transition-state theory on optB88-vdW//r²SCAN+rVV10 run on clean, unfunctionalized surface of amorphous HfO2, reaction [C6H7N]* + MoCl5 → [C6H7N]·MoCl5 at a full inhibitor layer of aniline (bound by aniline → C6H6N* + H*; 1.7 per nm²), 1.19 nm² slab cell, gas phase at 10 Pa (remark: not checked against measurements; one patch of a glass that a learned potential made; with estimated vibrations) finished: Arrhenius activation energy of the reaction from the adsorbed state at 400 °C = 1.66 eV, log10 of the rate constant from the adsorbed state in s⁻¹ at 400 °C = 0.7, log10 of the reactive sticking probability at 400 °C = -6.6
transition-state theory on HSE06-D3(BJ)//r²SCAN+rVV10 run on amorphous Al2O3 with 7.2 OH per nm², reaction O-H* + MoCl5 → O-MoCl4* + HCl at a full inhibitor layer of HCOOH (bound by HCOOH + OH* → CHO2* + H2O; 4.5 per nm²), less one molecule per cell,, 1.11 nm² cell, gas at 10 Pa (remark: not checked against measurements; one patch of a glass that a learned potential made; the slab has a lower form; with estimated vibrations) finished: Arrhenius activation energy of the reaction from the adsorbed state at 400 °C = 2.12 eV, log10 of the rate constant from the adsorbed state in s⁻¹ at 400 °C = -2.6, log10 kr (reverse reaction, kr in s⁻¹) at 400 °C = 3.5, log10 of the reactive sticking probability at 400 °C = -8.2
transition-state theory on r²SCAN+rVV10 run on model SiOCH: methylated a-SiO2, 2.8 Si-CH3 nm⁻², 1.4 OH nm⁻², reaction [C4H12NSi]* + Ru(dmbd)(CO)3 → [C4H12NSi]Ru(dmbd)(CO)2* + CO (Ru(dmbd)(CO)3 = tricarbonyl(2,3-dimethylbutadiene)ruthenium) at a full inhibitor layer of bis(dimethylamino)dimethylsilane (bound by SiMe2(NMe2)2 + H* → SiC4H12N* + C2H7N; 0.7 per nm²), 1.45 nm² slab cell, gas phase at 10 Pa (remark: not checked against measurements; an unconfirmed saddle; one patch of a glass that a learned potential made; the slab may have a lower form; with estimated vibrations) finished: Arrhenius activation energy of the reaction from the adsorbed state at 250 °C = 1.73 eV, base-10 logarithm of the Arrhenius A factor for reaction from the adsorbed precursor state in s⁻¹ at 250 °C = 11.9, log10 of the rate constant from the adsorbed state in s⁻¹ at 250 °C = -4.8, log10 kr (reverse reaction, kr in s⁻¹) at 250 °C = 8.2, log10 of the reactive sticking probability at 250 °C = -18.4
transition-state theory on rev-vdW-DF2//r²SCAN+rVV10 run on clean Ru(0001), reaction Ru(dmpd)2 → C14H21Ru* + H* (by C-H scission; Ru(dmpd)2 = bis(2,4-dimethylpentadienyl)ruthenium) at a full inhibitor layer of aniline (bound by aniline → C6H6N* + ½ H2; 1.9 per nm²), less one molecule per cell,, 1.57 nm² slab cell, gas phase at 10 Pa (remark: not checked against measurements; with estimated vibrations) finished: Arrhenius activation energy of the reaction from the adsorbed state at 250 °C = 0.03 eV, log10 of the rate constant from the adsorbed state in s⁻¹ at 250 °C = 12.8, log10 kr (reverse reaction, kr in s⁻¹) at 250 °C = 6.1, log10 of the reactive sticking probability at 250 °C = 0.0
transition-state theory on optB88-vdW//r²SCAN+rVV10 run on amorphous Si3N4 with 4.3 NH2 and 4.3 NH per nm², reaction N-H* + SiMe3(OMe) → N-SiMe3* + MeOH (SiMe3(OMe) = methoxytrimethylsilane), 1.16 nm² cell, gas at 10 Pa (remark: r2SCAN+rVV10 missed its lab check on sticking probabilities; a higher saddle may lie on the way; its edge-sharing tetrahedra may be unusually reactive; one patch of a glass that a learned potential made; the slab has a lower form) finished: Arrhenius activation energy of the reaction from the adsorbed state at 250 °C = 1.30 eV, log10 of the rate constant from the adsorbed state in s⁻¹ at 250 °C = -2.2, log10 kr (reverse reaction, kr in s⁻¹) at 250 °C = 3.9, log10 of the reactive sticking probability at 250 °C = -12.6
transition-state theory on rev-vdW-DF2//r²SCAN+rVV10 run on clean (100) surface of TiN, reaction Ru(tmm)(CO)3 → Ru(tmm)(CO)2* + CO* (Ru(tmm)(CO)3 = tricarbonyl(trimethylenemethane)ruthenium) at a full inhibitor layer of 1-hexyne (bound by BuCCH → C6H9* + ½ H2; 5.6 per nm²), 1.78 nm² slab cell, gas phase at 10 Pa (remark: not checked against measurements; a higher saddle may lie on the way; a spectator ligand has slipped on or left its metal; an unconfirmed saddle; its electronic state is in doubt; the inhibitors move aside, over an unknown barrier; with estimated vibrations) finished: Arrhenius activation energy of the reaction from the adsorbed state at 250 °C = 2.83 eV, log10 of the rate constant from the adsorbed state in s⁻¹ at 250 °C = -16.0, log10(forward TOF / s⁻¹) at 250 °C, without the back reaction = -27.0
transition-state theory on r²SCAN+rVV10 run on clean W(110), reaction AlCl3 → AlCl2* + Cl* at a full inhibitor layer of butanethiol (bound by BuSH → C4H9* + S* + ½ H2; 2.7 per nm²), 1.48 nm² slab cell, gas phase at 10 Pa (remark: not checked against measurements; an unconfirmed saddle; the inhibitors move aside, over an unknown barrier; with estimated vibrations) finished: Arrhenius activation energy of the reaction from the adsorbed state at 250 °C = 0.40 eV, base-10 logarithm of the Arrhenius A factor for reaction from the adsorbed precursor state in s⁻¹ at 250 °C = 13.1, log10 of the rate constant from the adsorbed state in s⁻¹ at 250 °C = 9.2, log10 kr (reverse reaction, kr in s⁻¹) at 250 °C = 9.6, log10(forward TOF / s⁻¹) at 250 °C, without the back reaction = 4.3
transition-state theory on rev-vdW-DF2//r²SCAN+rVV10 run on clean Cu(111), reaction pyridine → C5H4N* + H* (by C-H scission), 0.88 nm² slab cell, gas phase at 10 Pa (remark: this method missed its lab check on sticking probabilities) finished: Arrhenius activation energy of the reaction from the adsorbed state at 250 °C = 1.00 eV, log10 of the rate constant from the adsorbed state in s⁻¹ at 250 °C = 3.0, log10 kr (reverse reaction, kr in s⁻¹) at 250 °C = 6.3, log10 of the reactive sticking probability at 250 °C = -7.0